Calculated properties

DFT (r2SCAN) predicts that ScPb2NbO6 in P4/mmm has an a of 4.062 Å, a c-axis length of 8.172 Å, a ρ of 7.982 g/cc and an average distance from each atom to its closest neighbor of 2.145 Å.

PET-MAD-S 1.6 (machine-learned potential) gives NiTi3Si4 in Pm, monoclinic a volume per atom of 14.1 A^3/atom.